With PBE, we obtain for Mg10GeBi [C2] a shortest center-to-vertex distance in the Ge coordination polyhedron of 3.056 Å and a first-shell Ge bond distance (max.) of 3.237 Å.

With PBE, we obtain for GeSn [No. 8] a shortest center-to-vertex distance in the Ge coordination polyhedron of 2.688 Å and a first-shell Ge bond distance (max.) of 3.342 Å.

With rev-vdW-DF2, we obtain for C3Ge3Si4Sn2 [No. 156] (ε_biax = +3.6% in the (0001) plane) (remark: doubtful) a shortest center-to-vertex distance in the Ge coordination polyhedron of 2.301 Å.

With r²SCAN, we obtain for Ge4Si3Sn [No. 8] a shortest center-to-vertex distance in the Ge coordination polyhedron of 2.407 Å and a first-shell Ge bond distance (max.) of 2.596 Å.